First-principles data

| Crystal | System | Method | Net magnetic moment [μB per atom] |
|---|---|---|---|
| CoV | (110) thin film, thickness ~10 Å, Ru replacing the outermost Co atoms | r2SCAN meta-GGA | 0.65 |